Calculated properties

r²SCAN+rVV10 run on Pd(001) top electrode / P4mm BaTiO₃(001) / SrO-terminated SrRuO₃(001) bottom electrode stack under short-circuit conditions, N = 17 cation planes, TiO₂ termination, cubic-perovskite SrRuO₃ and fcc Pd strained into registry with the film, abrupt monodomain model, down-polarized, counting from the top interface (remark: not checked against measurements) finished: layer-averaged cation Bader charge (cation layer 13) = 2.29 e, layer-averaged cation Bader charge (cation layer 14) = 1.56 e, layer-averaged cation Bader charge (cation layer 15) = 2.29 e, layer-averaged cation Bader charge (cation layer 16) = 1.56 e, layer-averaged cation Bader charge (cation layer 17) = 2.28 e